Calculated properties

Ho-doped tetragonal (P42/nmc) HfO2 with Ho on 18.8% of cation sites and compensating vacancies on 4.69% of O sites (relaxed lattice parameters and positions (zero stress), one Hf26Ho6O61 SQS, no configurational averaging) was studied in DFT (PBEsol) (remark: the same calculation in r2SCAN+rVV10 missed its lab check; the tetragonal cell is distorted, and is tetragonal only on average; linear only in small fields; nearer to cubic than to tetragonal), where its ⟨ε^S⟩, static relative permittivity equals 31.2, its lowest principal clamped static permittivity ε^S equals 26.6, its second-largest principal static permittivity at constant strain equals 28.5 and its largest principal static ε_r at constant strain equals 38.4.

An O atom (bonded to C; 3.7 Å above the adsorbate-free surface's top heavy atom; one of 3 alike) of intact adsorbed Mo(CO)6 on hydroxylated (0001) surface of wurtzite ZnO with 5.6 bridging OH groups per nm² (θ = 0.92 nm⁻²) was studied in r²SCAN ΔSCF on r²SCAN+rVV10 geometries (remark: its lab check passed, but had no case like this; the slab has an unscreened polarization field; a bond of the surface opens), where its relaxation contribution to the O 1s chemical shift with respect to the substrate peak equals 0.72 eV.

Mg_Sc in bixbyite scandium oxide (6-coordinate Sc site, mean Sc–O bond length 2.12 Å, spin-only moments 2 μB (charge +1) and 1 μB (charge 0)) was studied in HISS (remark: the same atoms are lower as another defect; from an extrapolated curve; such barriers missed their lab check, and real ones can be far lower), where its classical hole capture barrier at charge 0 from the configuration coordinate diagram equals 0.03 eV and its ΔE_b for h⁺ capture (Marcus), initial charge state 0 equals 0.04 eV.

An N atom (in C6H16HfN2; bonded to 2 C and Hf, and to Ga of the surface) of the adsorbed product of the step O-H* + O-Hf(NEtMe)3* → (O)2Hf(NEtMe)2* + HNEtMe (earlier: Hf(NEtMe)4 binds at O-H and loses NEtMe as HNEtMe) on amorphous InGaZnO4 bearing 6.9 OH groups per square nanometer (θ = 0.86 nm⁻²) was studied in r²SCAN on r²SCAN+rVV10 geometries (remark: one small patch, and a learned potential made the glass; the surface is metastable, as it has a lower form; the product may have lower forms), where its Bader charge on N in the ground state equals -1.28 e, its Bader charge on core-ionised N, counting the hole's positive charge equals -1.19 e and its ΔN_Bader of the adsorbate (core-hole state minus ground state, overestimates charge transfer) equals 0.32.

Within r2SCAN meta-GGA, Er_Y in YAl3N4 in Cm (ordered alloy) is found to have a QTAIM charge of the Er atom with the defect in the 0 charge state of 1.85 e.

GeH4 + CH3SH → GeH3SCH3 + H2 (gas-phase protonolysis) was studied in ωB97M-V//ωB97X-D3(BJ), where its H(products) − H(reactants) at 298 K equals -25.6 kJ mol⁻¹, its reaction Gibbs free energy (T = 100 °C, p = 1 bar) equals -19.1 kJ mol⁻¹, its reaction Gibbs free energy (T = 200 °C, p = 1 bar) equals -17.7 kJ mol⁻¹, its reaction Gibbs free energy (T = 300 °C, p = 1 bar) equals -16.6 kJ mol⁻¹ and its reaction Gibbs free energy (T = 400 °C, p = 1 bar) equals -15.8 kJ mol⁻¹.

nickel disilicide in Fm-3m (fluorite phase, (001)[100] shear deformation with the remaining strain components free to relax) was studied in r2SCAN meta-GGA, where its minimum eigenvalue of the acoustic tensor at 17.5% shear strain equals 20.1 GPa.

Within ωB97M-V//ωB97X-D3(BJ), gaseous NbCl4(OtBu) (name: (tert-butoxo)tetrachloroniobium) (remark: not checked against measurements; the ion is at best metastable) is found to have an adiabatic ionization potential of 9.45 eV.

Within rev-vdW-DF2, an ordered monolayer of the carboxylic acid C13H10O2 (R-COOH → RCOO* + H*, R = biphenyl-4-yl, H* on a surface anion) on clean monoclinic ZrO2(-111) (packing density 2.25 molecules/nm², 1 per supercell) (remark: this kind of calculation missed its lab check; such changes were mostly too negative) is found to have a coating-induced work function change Δφ from the vacuum level shift under flat-band conditions of -1.11 eV.

A C atom (bonded to O and 2 C, and to C of the surface; one of 2 alike) of intact adsorbed acetylacetone (enol) on bare 4H-SiC(11-20) (coverage 0.93 per nm²) was studied in PBEsol ΔSCF on r²SCAN+rVV10 geometries (remark: not checked against measurements; at best metastable, as a reacted form is lower), where its core-level C 1s binding-energy shift relative to C bonded to O and 2 C in gaseous Hacac, C-O 1.25 Å, C-C 1.43 to 1.50 Å equals -0.92 eV.

An O atom (bonded to 2 In and 1 Ga; 2.94 Å from the defect) at an O vacancy holding one H (charge -1; as H on metal; the missing O was bonded to 2 In and 1 Ga; nearest metals Ga at 1.6 Å, In at 2.4 Å, In at 2.5 Å, Ga at 3.2 Å and Ga at 3.4 Å) in amorphous InGaO_x (In/Ga = 1/2) was studied in HSE06 on r²SCAN geometries (remark: such values missed their lab check; a learned potential made the glass; metals trap two of the electrons, and in HSE06 such forms are almost never as stable as charge +1; includes a lasting rearrangement of the glass), where its ¹⁷O quadrupole coupling constant (C_Q) equals 5.37 MHz.

wurtzite Al0.67Sc0.33N with As on 8.33% of the anion sites (stress-free, one quasi-random Al32Sc16N44As4 cell, single domain) was studied in HSE06 hybrid DFT (remark: not checked against measurements), where its piezoelectric coefficient e33 equals 1.67 C/m2, its piezoelectric coefficient e31 equals -0.54 C/m2, its piezoelectric coefficient e15 equals -0.23 C/m2 and its effective piezoelectric stress coefficient e31,f of a clamped film equals -1.27 C/m2.

A surface O atom (bonded to H and 2 Al, and to W of the adsorbate; donating 2 H bonds to O; 0.2 Å above the adsorbate-free surface's top heavy atom) beside the adsorbed product of the step W(CO)6 → W(CO)5* + CO on hydroxylated α-Al2O3(0001) surface with 15.3 bridging OH groups per nm² (θ = 0.73 nm⁻²) was studied in r²SCAN ΔSCF on r²SCAN+rVV10 geometries (remark: its lab check passed, but had no case like this; the product may have lower forms), where its binding energy E_b of the oxygen 1s level with respect to the vacuum level of the surface without adsorbates (calibrated to one measured line) equals 535.89 eV, its O 1s CLS relative to the substrate component equals 1.65 eV, its initial-state contribution to the O 1s core-level shift relative to the substrate peak equals 1.49 eV and its relaxation contribution to the O 1s chemical shift with respect to the substrate peak equals 0.16 eV.

Within r²SCAN+rVV10//rev-vdW-DF2, the dissociation of adsorbed CH3I into adsorbed CH3 and I on Si/Ti-terminated C54 TiSi2(131) (a < b < c setting) (remark: not checked against measurements) is found to have a Δ_rE for separately adsorbed species of -1.64 eV.

The reaction Ge-Se + CH3OH → Ge-OCH3 + H-Se of one molecule with one Ge-Se bond in GeSe glass (at one 2.58 Å bond picked as typical, with the attacked Ge bonded to 2 Se and 1 Ge, and the leaving Se to 3 Ge at angles of 92° and 93° to the bond) was studied in PBE0-D3(BJ) on r²SCAN+rVV10 geometries (remark: the same calculation in r2SCAN+rVV10 missed its lab check on reaction energies; a learned potential made the glass; other bonds change too; includes a lasting rearrangement of the glass), where its reaction energy ΔE referenced to the isolated molecule and the bare glass, negative if favorable equals 1.95 eV.

the reaction Ni(iPr-dad)2* → Ni(CH3CH(CH2)NCHCHNCH(CH3)CH3)(iPr-dad)* + H* on Al-terminated NiAl(100) (iPr-dad: 1,4-diisopropyl-1,4-diazabutadiene) was studied in harmonic transition-state theory on RPBE//rev-vdW-DF2, where its base-10 logarithm of the forward reaction rate constant in s⁻¹ at 200 °C equals 1.8, its base-10 logarithm of the forward reaction rate constant in s⁻¹ at 300 °C equals 3.8, its base-10 logarithm of the forward reaction rate constant in s⁻¹ at 400 °C equals 5.1, its log10 of the reverse rate constant in s⁻¹ at 300 °C, per site at unit coverages equals -25.6 and its log10 of the probability of reaction per surface impingement from the gas at 300 °C equals -16.7.